| Compound | Symmetry | System | Theory | Result |
|---|---|---|---|---|
| GeP2Se6 | #146 | at 600 K | r2SCAN+rVV10 | lattice thermal conductivity 1.3 W/(m K); isotopically pure lattice thermal conductivity 1.4 W/(m K); lattice thermal conductivity in 100 nm grains 1.0 W/(m K); lattice thermal diffusivity 0.83 mm²/s; isochoric heat capacity 1.63 MJ/(m³ K); heat capacity weighted anharmonic linewidth percent of frequency 3.9 |
| InHfTaO6 | #163 | at 600 K | r2SCAN | lattice thermal conductivity 3.9 W/(m K); isotopically pure lattice thermal conductivity 3.9 W/(m K); lattice thermal conductivity in 100 nm grains 2.9 W/(m K); lattice thermal diffusivity 1.3 mm²/s; isochoric heat capacity 3.11 MJ/(m³ K); heat capacity weighted anharmonic linewidth percent of frequency 4.7 |
| Ba2Pd(PO4)2 | #12 | at 600 K | r2SCAN | lattice thermal conductivity (a) 1.7 W/(m K); lattice thermal conductivity (b) 2.5 W/(m K); lattice thermal conductivity (c) 1.5 W/(m K) |
| BaVO2(PO4) | P21/c | at 300 K | r2SCAN | lattice thermal conductivity (a) 1.3 W/(m K); lattice thermal conductivity (b) 1.8 W/(m K); lattice thermal conductivity (c) 2.0 W/(m K) |
| ZnMn2GeO6 | #146 | at 300 K | r2SCAN+U | lattice thermal conductivity (a) 7.5 W/(m K); lattice thermal conductivity (b) 7.5 W/(m K); lattice thermal conductivity (c) 4.9 W/(m K) |
| Zn2PtO4 | #74 | at 300 K | r2SCAN | lattice thermal conductivity (a) 15 W/(m K); lattice thermal conductivity (b) 28 W/(m K); lattice thermal conductivity (c) 17 W/(m K) |
| Ag2ZnF8 | #14 | at 300 K | r2SCAN | lattice thermal conductivity (a) 2.3 W/(m K); lattice thermal conductivity (b) 1.0 W/(m K); lattice thermal conductivity (c) 1.9 W/(m K) |
| inverse spinel magnesium gallate | #74 | at 600 K | r2SCAN | lattice thermal conductivity 13 W/(m K); isotopically pure lattice thermal conductivity 13 W/(m K); lattice thermal conductivity in 100 nm grains 7.4 W/(m K); lattice thermal diffusivity 3.4 mm²/s; isochoric heat capacity 3.76 MJ/(m³ K); heat capacity weighted anharmonic linewidth percent of frequency 2.5 |
| Ruddlesden–Popper Ba3Zr2O7 | - | at 300 K | r2SCAN | lattice thermal conductivity 3.3 W/(m K); isotopically pure lattice thermal conductivity 3.3 W/(m K); lattice thermal conductivity in 100 nm grains 2.7 W/(m K); lattice thermal diffusivity 1.5 mm²/s; isochoric heat capacity 2.19 MJ/(m³ K); heat capacity weighted anharmonic linewidth percent of frequency 4.5 |
| Fr3Fe2Cl9 | #194 | at 300 K | r2SCAN+U+rVV10 | lattice thermal conductivity 0.65 W/(m K); isotopically pure lattice thermal conductivity 0.65 W/(m K); lattice thermal conductivity in 100 nm grains 0.48 W/(m K); lattice thermal diffusivity 0.49 mm²/s; isochoric heat capacity 1.33 MJ/(m³ K); heat capacity weighted anharmonic linewidth percent of frequency 6.8 |
| MoTe2O7 | P21/c | at 600 K | r2SCAN | lattice thermal conductivity (a) 1.1 W/(m K); lattice thermal conductivity (b) 0.98 W/(m K); lattice thermal conductivity (c) 1.2 W/(m K) |
| Mg2Al2Se4S | P-3m1 | at 300 K | r2SCAN+rVV10 | lattice thermal conductivity 5.5 W/(m K); isotopically pure lattice thermal conductivity 5.7 W/(m K); lattice thermal conductivity in 100 nm grains 3.8 W/(m K); lattice thermal diffusivity 3.3 mm²/s; isochoric heat capacity 1.67 MJ/(m³ K); heat capacity weighted anharmonic linewidth percent of frequency 2.3 |
| Ca3(BO3)P | #194 | at 300 K | r2SCAN | lattice thermal conductivity 3.4 W/(m K); isotopically pure lattice thermal conductivity 3.4 W/(m K); lattice thermal conductivity in 100 nm grains 2.7 W/(m K); lattice thermal diffusivity 1.8 mm²/s; isochoric heat capacity 1.91 MJ/(m³ K); heat capacity weighted anharmonic linewidth percent of frequency 2.5 |
| Ca4SiP4 | #137 | at 300 K | r2SCAN | lattice thermal conductivity 4.8 W/(m K); isotopically pure lattice thermal conductivity 4.8 W/(m K); lattice thermal conductivity in 100 nm grains 3.0 W/(m K); lattice thermal diffusivity 3.0 mm²/s; isochoric heat capacity 1.61 MJ/(m³ K); heat capacity weighted anharmonic linewidth percent of frequency 1.5 |
| ZnV2Te2O10 | P-1 | at 600 K | r2SCAN | lattice thermal conductivity 1.8 W/(m K); isotopically pure lattice thermal conductivity 1.8 W/(m K); lattice thermal conductivity in 100 nm grains 1.6 W/(m K); lattice thermal diffusivity 0.56 mm²/s; isochoric heat capacity 3.15 MJ/(m³ K); heat capacity weighted anharmonic linewidth percent of frequency 6.6 |
| inverse trirutile Cr2TeO6 | - | at 600 K | r2SCAN+U | lattice thermal conductivity 18 W/(m K); isotopically pure lattice thermal conductivity 18 W/(m K); lattice thermal conductivity in 100 nm grains 11 W/(m K); lattice thermal diffusivity 5.1 mm²/s; isochoric heat capacity 3.58 MJ/(m³ K); heat capacity weighted anharmonic linewidth percent of frequency 1.3 |
| BaSi2As2 | #105 | at 600 K | r2SCAN+rVV10 | lattice thermal conductivity (a) 1.4 W/(m K); lattice thermal conductivity (b) 1.4 W/(m K); lattice thermal conductivity (c) 1.3 W/(m K) |
| YAl2N3 | #36 | at 300 K | r2SCAN | lattice thermal conductivity 19 W/(m K); isotopically pure lattice thermal conductivity 19 W/(m K); lattice thermal conductivity in 100 nm grains 8.8 W/(m K); lattice thermal diffusivity 8.5 mm²/s; isochoric heat capacity 2.26 MJ/(m³ K); heat capacity weighted anharmonic linewidth percent of frequency 0.76 |
| AgCoRhF6 | #149 | at 300 K | r2SCAN+U | lattice thermal conductivity 1.9 W/(m K); isotopically pure lattice thermal conductivity 1.9 W/(m K); lattice thermal conductivity in 100 nm grains 1.6 W/(m K); lattice thermal diffusivity 0.77 mm²/s; isochoric heat capacity 2.50 MJ/(m³ K); heat capacity weighted anharmonic linewidth percent of frequency 3.0 |
| double perovskite Ca2GaNbO6 | - | at 600 K | r2SCAN | lattice thermal conductivity (a) 3.3 W/(m K); lattice thermal conductivity (b) 3.0 W/(m K); lattice thermal conductivity (c) 3.3 W/(m K) |
| CaAl2Se4 | #66 | at 300 K | r2SCAN+rVV10 | lattice thermal conductivity 2.3 W/(m K); isotopically pure lattice thermal conductivity 2.4 W/(m K); lattice thermal conductivity in 100 nm grains 1.8 W/(m K); lattice thermal diffusivity 1.5 mm²/s; isochoric heat capacity 1.52 MJ/(m³ K); heat capacity weighted anharmonic linewidth percent of frequency 1.9 |
| Zn3In2Se6 | #146 | at 300 K | r2SCAN+rVV10 | lattice thermal conductivity 4.3 W/(m K); isotopically pure lattice thermal conductivity 4.3 W/(m K); lattice thermal conductivity in 100 nm grains 2.2 W/(m K); lattice thermal diffusivity 2.7 mm²/s; isochoric heat capacity 1.57 MJ/(m³ K); heat capacity weighted anharmonic linewidth percent of frequency 1.4 |
| AgCoInF6 | #163 | at 300 K | r2SCAN+U | lattice thermal conductivity 1.4 W/(m K); isotopically pure lattice thermal conductivity 1.4 W/(m K); lattice thermal conductivity in 100 nm grains 1.2 W/(m K); lattice thermal diffusivity 0.56 mm²/s; isochoric heat capacity 2.47 MJ/(m³ K); heat capacity weighted anharmonic linewidth percent of frequency 5.0 |
| Ca3SeS2 | #164 | at 600 K | r2SCAN | lattice thermal conductivity 4.7 W/(m K); isotopically pure lattice thermal conductivity 4.8 W/(m K); lattice thermal conductivity in 100 nm grains 3.7 W/(m K); lattice thermal diffusivity 2.8 mm²/s; isochoric heat capacity 1.69 MJ/(m³ K); heat capacity weighted anharmonic linewidth percent of frequency 2.1 |